Simulation summary

Q: What does DFT (r2SCAN) give for amorphous Ta50Si20N30 with one added Re atom (relaxed from the largest voids, site-averaged) (remark: this method missed its lab check; a learned potential made the glass; single hops understate the barrier to diffusion)?
A: The activation energy of the lowest-barrier elementary jump is 1.26 eV.

Task: estimate the PBEsol on r2SCAN geometries result for an extra Zn atom in amorphous Ir45Ta55 (relaxed from the largest voids, mean over sites) (remark: the same calculation in r2SCAN missed its lab check; a learned potential made the glass; other atoms move most in some hops; single hops understate the barrier to diffusion).
Answer: activation energy of the lowest-barrier elementary jump 1.37 eV